DFT results

RhAl (Pm-3m), I trapped at a vacancy of Al, I next to 8 Rh and 6 Al
functional: DFT-r2SCAN
d_min(I-Rh): 2.69 angstrom
d_min(I-Al): 3.04 angstrom
I–vacancy distance (vacancy on the nearest ideal Al site): 0.00 angstrom